Simulation summary

- F out-diffusion at the N-terminated ε-TaN(10-11) surface, 1.2 fluorine atoms per square nanometer, reaching the best surface site from the best buried site no deeper than 2.15 Å: rev-vdW-DF2 (remark: not checked against measurements; metastable, as a structure with a displaced host atom lies lower; the saddle leads to a state with a displaced host atom; not the effective barrier, as the route passes a lower minimum that would trap the atom) energy of the saddle point relative to the starting site (without zero-point energy) 0.81 eV
- inward migration of atomic nitrogen at the (110) surface of molybdenum, initial state: most stable surface site, final state: most stable subsurface site down to 2.15 Å, moving atom: the most weakly adsorbed of 6 N per cell (10.7 nm⁻²), others remain adsorbed: r2SCAN+rVV10 on rescaled rev-vdW-DF2 geometries (remark: not checked against measurements; the saddle leads to a state with another adatom moved; not the effective barrier, as the route passes a lower minimum that would trap the atom) energy of the saddle point relative to the starting site (without zero-point energy) 1.47 eV
- upward diffusion of subsurface silicon at the Al/Ru-terminated (110) facet of RuAl, 1.3 Si atoms/nm², from the most stable site 2.15–4.3 Å below the surface to the most stable surface site: rev-vdW-DF2 (remark: not checked against measurements; metastable, as a structure with a displaced host atom lies over 1 eV lower; the saddle leads to a state with a displaced host atom; not the effective barrier, as the route passes a lower minimum that would trap the atom) energy of the saddle point relative to the starting site (without zero-point energy) 0.08 eV
- upward diffusion of subsurface fluorine at the Ni/Si-terminated (010) facet of NiSi, with b < a < c, F loading of 1.7 atoms/nm², from the most stable site in the first 2.15 Å beneath the surface out to the most stable surface site: RPBE on rescaled rev-vdW-DF2 geometries (remark: not checked against measurements; metastable, as a structure with a displaced host atom lies lower; the saddle leads to a state with a displaced host atom; not the effective barrier, as the route passes a lower minimum that would trap the atom) energy of the saddle point relative to the starting site (without zero-point energy) -0.01 eV
- outward diffusion of P at the Si/Ti-terminated C54-TiSi2(131) surface, axes a < b < c, 1.4 P atoms/nm², from its most stable site up to 2.15 Å deep to that on the surface: BEEF-vdW on rescaled rev-vdW-DF2 geometries (remark: not checked against measurements; a host atom moved far off its site; metastable, as a structure with a displaced host atom lies over 1 eV lower; the saddle leads to a state with a displaced host atom; not the effective barrier, as the route passes a lower minimum that would trap the atom) energy of the saddle point relative to the starting site (without zero-point energy) 0.23 eV
- inward diffusion of H at the Co/Si-terminated CoSi(100) surface, 1.3 H atoms/nm², from its most stable site up to 2.15 Å deep to that 2.15 to 4.3 Å deep: BEEF-vdW on rescaled rev-vdW-DF2 geometries (remark: not checked against measurements; not the effective barrier, as the route passes a lower minimum that would trap the atom) energy of the saddle point relative to the starting site (without zero-point energy) 0.49 eV
- diffusion of F toward the bulk at the Si/Ti-terminated TiSi(210) surface, axes b < c < a, the most weakly bound atom of an adsorbed layer of 10.3 F atoms/nm² (10 per cell), with the others left on the surface, from its most stable site up to 2.15 Å deep to that 2.15 to 4.3 Å deep: RPBE on rescaled rev-vdW-DF2 geometries (remark: not checked against measurements; metastable, as a structure with a displaced host atom lies over 1 eV lower; not the effective barrier, as the route passes a lower minimum that would trap the atom) energy of the saddle point relative to the starting site (without zero-point energy) 0.69 eV
- outward migration of nitrogen at the Si-terminated (112) face of tetragonal WSi2, 1.2 N atoms/nm², from the lowest-energy site at a depth of 2.15–4.3 Å to the lowest-energy site within 2.15 Å below the surface: BEEF-vdW on rescaled rev-vdW-DF2 geometries (remark: not checked against measurements; not the effective barrier, as the route passes a lower minimum that would trap the atom) energy of the saddle point relative to the starting site (without zero-point energy) 0.40 eV